## diamond cubic elemental silicon, Ga–Na complex (Ga_Si–Na_i), most stable geometry for each charge state
HSE06 results
ΔE^f (q = 0, hydrostatic, ΔV/V_0 = -1.5%): 159 meV
ΔE^f (q = 0, hydrostatic, ΔV/V_0 = +1.5%): -156 meV
formation energy shift for q = 0 under -2% in-plane biaxial strain on (001), energetically preferred orientation: 275 meV
formation energy shift for q = 0 under +2% in-plane biaxial strain on (001), energetically preferred orientation: -254 meV
ΔE_form (-1% strain, uniaxial stress ∥ [110], q = 0, most stable orientation): 60 meV
ΔE_form (+1% strain, uniaxial stress ∥ [110], q = 0, most stable orientation): -63 meV

## the gas-phase dissociative electron attachment e⁻ + InMe2(dmp) → InMe2⁻ + dmp, dmp: 3-dimethylaminopropyl
ωB97M-V//ωB97X-D3(BJ) results
remark: not checked against measurements
thermochemical reaction threshold ΔE(0 K): 2.06 eV